DFT results

According to LAK + Boltzmann transport with a constant mean free path, AlB2-type MgB2 (space group P6/mmm) (r2SCAN structure) (remark: not checked against measurements) has an orbital magnetoresistance with the field perpendicular to the current (three-axis average, field × mean free path = 100 T nm) of 0.23 %, an orbital magnetoresistance with the field perpendicular to the current (three-axis average, field × mean free path = 1000 T nm) of 14 %, a longitudinal orbital magnetoresistance Δρ/ρ at Bℓ = 100 T nm, averaged over three axes of 0.066 % and a longitudinal orbital magnetoresistance Δρ/ρ at Bℓ = 1000 T nm, averaged over three axes of 4.0 %.
According to r2SCAN+SOC + Boltzmann transport with a constant mean free path, Y3In5 (space group Cmcm) (r²SCAN meta-GGA geometry, axes labelled c, a, b from longest to shortest) (remark: not checked against measurements) has an orbital magnetoresistance with the field perpendicular to the current (three-axis average, field × mean free path = 100 T nm) of 4.7 %, an orbital magnetoresistance with the field perpendicular to the current (three-axis average, field × mean free path = 1000 T nm) of 97 %, a longitudinal orbital magnetoresistance Δρ/ρ at Bℓ = 100 T nm, averaged over three axes of 1.6 % and a longitudinal orbital magnetoresistance Δρ/ρ at Bℓ = 1000 T nm, averaged over three axes of 18 %.
According to r2SCAN+SOC + Boltzmann transport with a constant mean free path, YCoC2 (space group Amm2) (r2SCAN-optimized geometry with lattice parameters a < b < c) (remark: not checked against measurements) has an orbital magnetoresistance with the field perpendicular to the current (three-axis average, field × mean free path = 100 T nm) of 1.2 %, an orbital magnetoresistance with the field perpendicular to the current (three-axis average, field × mean free path = 1000 T nm) of 35 %, a longitudinal orbital magnetoresistance Δρ/ρ at Bℓ = 100 T nm, averaged over three axes of 0.46 % and a longitudinal orbital magnetoresistance Δρ/ρ at Bℓ = 1000 T nm, averaged over three axes of 12 %.
According to r2SCAN+SOC + Boltzmann transport with a constant mean free path, Sc9Ni5Ge8 (space group Immm) (r2SCAN-optimized geometry with lattice parameters a < b < c) (remark: not checked against measurements) has an orbital magnetoresistance with the field perpendicular to the current (three-axis average, field × mean free path = 100 T nm) of 2.3 %, an orbital magnetoresistance with the field perpendicular to the current (three-axis average, field × mean free path = 1000 T nm) of 64 %, a longitudinal orbital magnetoresistance Δρ/ρ at Bℓ = 100 T nm, averaged over three axes of 1.0 % and a longitudinal orbital magnetoresistance Δρ/ρ at Bℓ = 1000 T nm, averaged over three axes of 22 %.
According to r2SCAN + Boltzmann transport with a constant mean free path, BaPtAs (space group P213) (r2SCAN-relaxed structure) (remark: not checked against measurements; without dispersion, so weakly bound layers or chains may lie too far apart) has an orbital magnetoresistance with the field perpendicular to the current (three-axis average, field × mean free path = 100 T nm) of 3.1 %, an orbital magnetoresistance with the field perpendicular to the current (three-axis average, field × mean free path = 1000 T nm) of 160 %, a longitudinal orbital magnetoresistance Δρ/ρ at Bℓ = 100 T nm, averaged over three axes of 0.53 % and a longitudinal orbital magnetoresistance Δρ/ρ at Bℓ = 1000 T nm, averaged over three axes of 6.7 %.
At the r2SCAN + Boltzmann transport with a constant mean free path level, Ni3Sn2 (space group Pnma) (r2SCAN structure, axes b < a < c) (remark: not checked against measurements) shows an orbital magnetoresistance with the field perpendicular to the current (three-axis average, field × mean free path = 100 T nm) of 4.6 %, an orbital magnetoresistance with the field perpendicular to the current (three-axis average, field × mean free path = 1000 T nm) of 84 %, a longitudinal orbital magnetoresistance Δρ/ρ at Bℓ = 100 T nm, averaged over three axes of 2.3 % and a longitudinal orbital magnetoresistance Δρ/ρ at Bℓ = 1000 T nm, averaged over three axes of 34 %.
At the r2SCAN+SOC + Boltzmann transport with a constant mean free path level, Y5Pd2In4 (space group Pbam) (r2SCAN structure, axes c < a < b) (remark: not checked against measurements) shows an orbital magnetoresistance with the field perpendicular to the current (three-axis average, field × mean free path = 100 T nm) of 4.9 %, an orbital magnetoresistance with the field perpendicular to the current (three-axis average, field × mean free path = 1000 T nm) of 100 %, a longitudinal orbital magnetoresistance Δρ/ρ at Bℓ = 100 T nm, averaged over three axes of 1.2 % and a longitudinal orbital magnetoresistance Δρ/ρ at Bℓ = 1000 T nm, averaged over three axes of 12 %.
At the LAK + Boltzmann transport with a constant mean free path level, CaNi2Si2 (space group I4/mmm) (r2SCAN structure) (remark: not checked against measurements) shows an orbital magnetoresistance with the field perpendicular to the current (three-axis average, field × mean free path = 100 T nm) of 1.2 %, an orbital magnetoresistance with the field perpendicular to the current (three-axis average, field × mean free path = 1000 T nm) of 31 %, a longitudinal orbital magnetoresistance Δρ/ρ at Bℓ = 100 T nm, averaged over three axes of 0.61 % and a longitudinal orbital magnetoresistance Δρ/ρ at Bℓ = 1000 T nm, averaged over three axes of 16 %.
At the HSE06 + Boltzmann transport with a constant mean free path level, Sr3Sn5 (space group Cmcm) (r²SCAN meta-GGA geometry, axes labelled c, a, b from longest to shortest) (remark: not checked against measurements) shows an orbital magnetoresistance with the field perpendicular to the current (three-axis average, field × mean free path = 100 T nm) of 3.3 %, an orbital magnetoresistance with the field perpendicular to the current (three-axis average, field × mean free path = 1000 T nm) of 86 %, a longitudinal orbital magnetoresistance Δρ/ρ at Bℓ = 100 T nm, averaged over three axes of 1.8 % and a longitudinal orbital magnetoresistance Δρ/ρ at Bℓ = 1000 T nm, averaged over three axes of 33 %.
At the r2SCAN+SOC + Boltzmann transport with a constant mean free path level, BaZn2Sn2 (space group P4/nmm) (r2SCAN structure) (remark: not checked against measurements) shows an orbital magnetoresistance with the field perpendicular to the current (three-axis average, field × mean free path = 100 T nm) of 4.6 %, an orbital magnetoresistance with the field perpendicular to the current (three-axis average, field × mean free path = 1000 T nm) of 110 %, a longitudinal orbital magnetoresistance Δρ/ρ at Bℓ = 100 T nm, averaged over three axes of 2.2 % and a longitudinal orbital magnetoresistance Δρ/ρ at Bℓ = 1000 T nm, averaged over three axes of 21 %.
At the r2SCAN+SOC + Boltzmann transport with a constant mean free path level, Y5Pt3 (space group P63/mcm) (r2SCAN structure) (remark: not checked against measurements) shows an orbital magnetoresistance with the field perpendicular to the current (three-axis average, field × mean free path = 100 T nm) of 2.0 %, an orbital magnetoresistance with the field perpendicular to the current (three-axis average, field × mean free path = 1000 T nm) of 53 %, a longitudinal orbital magnetoresistance Δρ/ρ at Bℓ = 100 T nm, averaged over three axes of 0.90 % and a longitudinal orbital magnetoresistance Δρ/ρ at Bℓ = 1000 T nm, averaged over three axes of 20 %.
At the r2SCAN + Boltzmann transport with a constant mean free path level, Zr3Al4C6 (space group R-3m) (r2SCAN-relaxed structure) (remark: not checked against measurements) shows an orbital magnetoresistance with the field perpendicular to the current (three-axis average, field × mean free path = 100 T nm) of 2.9 %, an orbital magnetoresistance with the field perpendicular to the current (three-axis average, field × mean free path = 1000 T nm) of 91 %, a longitudinal orbital magnetoresistance Δρ/ρ at Bℓ = 100 T nm, averaged over three axes of 1.5 % and a longitudinal orbital magnetoresistance Δρ/ρ at Bℓ = 1000 T nm, averaged over three axes of 32 %.
At the HSE06 + Boltzmann transport with a constant mean free path level, tetragonal BaNi2P4 (r2SCAN-relaxed structure) (remark: not checked against measurements) shows an orbital magnetoresistance with the field perpendicular to the current (three-axis average, field × mean free path = 100 T nm) of 2.4 %, an orbital magnetoresistance with the field perpendicular to the current (three-axis average, field × mean free path = 1000 T nm) of 62 %, a longitudinal orbital magnetoresistance Δρ/ρ at Bℓ = 100 T nm, averaged over three axes of 0.96 % and a longitudinal orbital magnetoresistance Δρ/ρ at Bℓ = 1000 T nm, averaged over three axes of 17 %.
According to LAK + Boltzmann transport with a constant mean free path, La3TiSb5 (space group P63/mcm) (r2SCAN-relaxed structure) (remark: not checked against measurements; without dispersion, so weakly bound layers or chains may lie too far apart) has an orbital magnetoresistance with the field perpendicular to the current (three-axis average, field × mean free path = 100 T nm) of 3.4 %, an orbital magnetoresistance with the field perpendicular to the current (three-axis average, field × mean free path = 1000 T nm) of 56 %, a longitudinal orbital magnetoresistance Δρ/ρ at Bℓ = 100 T nm, averaged over three axes of 2.3 % and a longitudinal orbital magnetoresistance Δρ/ρ at Bℓ = 1000 T nm, averaged over three axes of 31 %.
At the PBEsol + Boltzmann transport with a constant mean free path level, B32 LiIn (r2SCAN-relaxed structure) (remark: not checked against measurements; the lattice has imaginary phonons at 295 K in one or more functionals) shows an orbital magnetoresistance with the field perpendicular to the current (three-axis average, field × mean free path = 100 T nm) of 4.2 %, an orbital magnetoresistance with the field perpendicular to the current (three-axis average, field × mean free path = 1000 T nm) of 130 %, a longitudinal orbital magnetoresistance Δρ/ρ at Bℓ = 100 T nm, averaged over three axes of 2.8 % and a longitudinal orbital magnetoresistance Δρ/ρ at Bℓ = 1000 T nm, averaged over three axes of 60 %.
At the PBEsol + Boltzmann transport with a constant mean free path level, Pu2C3-type diyttrium tricarbide (r2SCAN-relaxed structure) (remark: not checked against measurements) shows an orbital magnetoresistance with the field perpendicular to the current (three-axis average, field × mean free path = 100 T nm) of 3.5 %, an orbital magnetoresistance with the field perpendicular to the current (three-axis average, field × mean free path = 1000 T nm) of 96 %, a longitudinal orbital magnetoresistance Δρ/ρ at Bℓ = 100 T nm, averaged over three axes of 1.3 % and a longitudinal orbital magnetoresistance Δρ/ρ at Bℓ = 1000 T nm, averaged over three axes of 13 %.
According to LAK + Boltzmann transport with a constant mean free path, ZrTi2H4 (space group Fd-3m) (r2SCAN-relaxed structure) (remark: not checked against measurements; its Fermi surface is small, so slight doping could change this greatly) has an orbital magnetoresistance with the field perpendicular to the current (three-axis average, field × mean free path = 100 T nm) of 17 %, an orbital magnetoresistance with the field perpendicular to the current (three-axis average, field × mean free path = 1000 T nm) of 410 %, a longitudinal orbital magnetoresistance Δρ/ρ at Bℓ = 100 T nm, averaged over three axes of 7.5 % and a longitudinal orbital magnetoresistance Δρ/ρ at Bℓ = 1000 T nm, averaged over three axes of 60 %.
According to HSE06 + Boltzmann transport with a constant mean free path, HfMo2 (space group P63/mmc) (r2SCAN structure) (remark: not checked against measurements) has an orbital magnetoresistance with the field perpendicular to the current (three-axis average, field × mean free path = 100 T nm) of 2.3 %, an orbital magnetoresistance with the field perpendicular to the current (three-axis average, field × mean free path = 1000 T nm) of 46 %, a longitudinal orbital magnetoresistance Δρ/ρ at Bℓ = 100 T nm, averaged over three axes of 0.65 % and a longitudinal orbital magnetoresistance Δρ/ρ at Bℓ = 1000 T nm, averaged over three axes of 7.0 %.
At the PBEsol + Boltzmann transport with a constant mean free path level, Ca2Cu2Ga (space group Immm) (r2SCAN-optimized geometry with lattice parameters a < b < c) (remark: not checked against measurements) shows an orbital magnetoresistance with the field perpendicular to the current (three-axis average, field × mean free path = 100 T nm) of 1.8 %, an orbital magnetoresistance with the field perpendicular to the current (three-axis average, field × mean free path = 1000 T nm) of 50 %, a longitudinal orbital magnetoresistance Δρ/ρ at Bℓ = 100 T nm, averaged over three axes of 0.93 % and a longitudinal orbital magnetoresistance Δρ/ρ at Bℓ = 1000 T nm, averaged over three axes of 19 %.
At the r2SCAN+SOC + Boltzmann transport with a constant mean free path level, BaMg4Si3 (space group P4/mmm) (r2SCAN-relaxed structure) (remark: not checked against measurements) shows an orbital magnetoresistance with the field perpendicular to the current (three-axis average, field × mean free path = 100 T nm) of 3.6 %, an orbital magnetoresistance with the field perpendicular to the current (three-axis average, field × mean free path = 1000 T nm) of 120 %, a longitudinal orbital magnetoresistance Δρ/ρ at Bℓ = 100 T nm, averaged over three axes of 0.71 % and a longitudinal orbital magnetoresistance Δρ/ρ at Bℓ = 1000 T nm, averaged over three axes of 4.8 %.
According to r2SCAN+SOC + Boltzmann transport with a constant mean free path, A15 Nb3Ir (r2SCAN-relaxed structure) (remark: not checked against measurements) has an orbital magnetoresistance with the field perpendicular to the current (three-axis average, field × mean free path = 100 T nm) of 1.6 %, an orbital magnetoresistance with the field perpendicular to the current (three-axis average, field × mean free path = 1000 T nm) of 38 %, a longitudinal orbital magnetoresistance Δρ/ρ at Bℓ = 100 T nm, averaged over three axes of 0.65 % and a longitudinal orbital magnetoresistance Δρ/ρ at Bℓ = 1000 T nm, averaged over three axes of 5.7 %.
At the r2SCAN+SOC + Boltzmann transport with a constant mean free path level, HfRhGe (space group P-62m) (r2SCAN-relaxed structure) (remark: not checked against measurements) shows an orbital magnetoresistance with the field perpendicular to the current (three-axis average, field × mean free path = 100 T nm) of 1.4 %, an orbital magnetoresistance with the field perpendicular to the current (three-axis average, field × mean free path = 1000 T nm) of 51 %, a longitudinal orbital magnetoresistance Δρ/ρ at Bℓ = 100 T nm, averaged over three axes of 0.67 % and a longitudinal orbital magnetoresistance Δρ/ρ at Bℓ = 1000 T nm, averaged over three axes of 17 %.
At the r2SCAN + Boltzmann transport with a constant mean free path level, BaNi12B6 (space group R-3m) (r2SCAN-relaxed structure) (remark: not checked against measurements) shows an orbital magnetoresistance with the field perpendicular to the current (three-axis average, field × mean free path = 100 T nm) of 2.5 %, an orbital magnetoresistance with the field perpendicular to the current (three-axis average, field × mean free path = 1000 T nm) of 49 %, a longitudinal orbital magnetoresistance Δρ/ρ at Bℓ = 100 T nm, averaged over three axes of 1.1 % and a longitudinal orbital magnetoresistance Δρ/ρ at Bℓ = 1000 T nm, averaged over three axes of 20 %.
At the r2SCAN + Boltzmann transport with a constant mean free path level, ScAg2 (space group I4/mmm) (r2SCAN-relaxed structure) (remark: not checked against measurements) shows an orbital magnetoresistance with the field perpendicular to the current (three-axis average, field × mean free path = 100 T nm) of 0.43 %, an orbital magnetoresistance with the field perpendicular to the current (three-axis average, field × mean free path = 1000 T nm) of 18 %, a longitudinal orbital magnetoresistance Δρ/ρ at Bℓ = 100 T nm, averaged over three axes of 0.23 % and a longitudinal orbital magnetoresistance Δρ/ρ at Bℓ = 1000 T nm, averaged over three axes of 10 %.